Simulation summary

| formula | symmetry | system | theory | result |
|---|---|---|---|---|
| Cd3Hg3S2Se4 | P1 | - | M06-SX | V/N 27.9 Å³/atom |
| CaB2SiO6 | #148 | +2% (11-20) biaxial strain | DFT-PBEsol | calculated E_g (direct) 5.934 eV |